formula & space group & system & method & surface energy γ [J/m²] \\
\hline
AgCdAlTe3 & Cm & (112) surface & r2SCAN & 0.30 \\
La$_2$MgNi$_{16}$(02$\bar{2}$1) surface & R3m & - & r2SCAN & 1.90 \\